First-principles data

With r2SCAN+rVV10, we obtain for the reaction In-O + HCl → In-Cl + H-O of one molecule with one In-O bond in In$_2$O$_3$ with an amorphous structure (at one 2.02 Å In–O bond chosen for a low-energy product, with the attacked In bonded to 5 O and the leaving O bonded to 3 In at 91° and 119° to the bond, in the product) (remark: a learned potential made the glass; other bonds change too; the molecule falls apart with no barrier; the attacked bond doesn't fully break) a Bader charge on the attacked In atom of 1.92 e, a Bader charge q(O) of the leaving atom of -1.33 e, a Bader charge of the chlorine from the molecule of -0.68 e and a q$_{Bader}$(transferred H) of 0.64 e.
Calculations on the reaction In-O + NH3 → In-NH2 + H-O of one molecule with one In-O bond in InGaZnO$_4$ with an amorphous structure (d(In–O) = 2.19 Å, chosen as typical, attacked InO_6 site, leaving O coordinated by 4 In (108°, 112°, 139° to the bond), clean host, no molecule yet) with r2SCAN+rVV10 (remark: a learned potential made the glass) yield a Bader charge on the attacked In atom of 1.96 e and a Bader charge q(O) of the leaving atom of -1.28 e.